Calculated properties

Q: What does DD-RSH-CAM give for a Fe interstitial (Feᵢ) in zinc telluride?
A: The r_min(Fe–Zn), charge state q = +2 is 2.84 Å and the r_min(Fe–Zn), charge state q = +1 is 2.74 Å.